DFT results

When Pd substituting for Ag (12-fold site) in SrAg5Al7 (Imm2) (10% Pd) is calculated with PBEsol, the DOS near E<sub>F</sub> (about ±0.4 eV) is 0.272 states/eV per atom. We ran HISS on a Br atom occupying a Te lattice site (Br<sub>Te</sub>) (6-fold site) in a sheet of GdTe<sub>3</sub> (1-in-24 replacement) and found that its DOS near E<sub>F</sub> (about ±0.4 eV) is 0.166 states/eV per atom, its total spin moment m<sub>s</sub> of the cell is 55.84 μ_B and its largest on-site spin moment is 7.088 μ_B. When zinc on the boron site (next to 3 As and 1 P) in monoclinic AsB4NP2 (#8) (1 out of 16) is calculated with GFN1-xTB (tight binding), the DOS near E<sub>F</sub> (about ±0.4 eV) is 0.072 states/eV per atom. We ran OFR2 on a neutral Mg-on-Ag antisite (Mg<sub>Ag</sub>) in Ag<sub>4</sub>Mg<sub>8</sub>Y (C2/m) (supercell of 26 atoms) and found that its DOS near E<sub>F</sub> (about ±0.4 eV) is 0.495 states/eV per atom. When Sc substituting for Ta in D022 TaAl3 (I4/mmm) (1 in 9) is calculated with r2SCAN, the DOS near E<sub>F</sub> (about ±0.4 eV) is 0.205 states/eV per atom. When a Cd atom occupying a Sn lattice site (Cd<sub>Sn</sub>) in FeNb<sub>6</sub>Sn<sub>2</sub> (P31m) (1-in-6 replacement) is calculated with BLYP, the DOS near E<sub>F</sub> (about ±0.4 eV) is 0.888 states/eV per atom. We ran r2SCAN on a neutral Rh vacancy (V<sub>Rh</sub>) in a sheet of Nb<sub>2</sub>RhS<sub>6</sub> (supercell of 45 atoms) and found that its DOS near E<sub>F</sub> (about ±0.4 eV) is 0.387 states/eV per atom. When Al<sub>2</sub>GaIr<sub>2</sub>La<sub>2</sub> (C2/m) is calculated with PBEsol, the DOS near E<sub>F</sub> (about ±0.4 eV) is 0.579 states/eV per atom, the Hill-averaged shear modulus G<sub>H</sub> is 45.75 GPa, the polycrystalline Young's modulus (Hill) is 120.0 GPa, the maximum phonon frequency at Γ (simulation cell) is 315.1 cm⁻¹, the mixing enthalpy with respect to C2/m La<sub>2</sub>Ir<sub>2</sub>Al<sub>3</sub> and C2/m La<sub>2</sub>Ir<sub>2</sub>Ga<sub>3</sub> is 2.997 meV/atom and the ν<sub>H</sub> is 0.312.